Calculated properties

HSE06 gives a Pd dopant on a Ti site in rhombohedral BaTiO<sub>3</sub> (remark: this charge state isn't settled) a r<sub>min</sub>(Pd–O), charge state q = -3 of 2.19 Å and a Pd off-site displacement, q = -3 of 0.11 Å.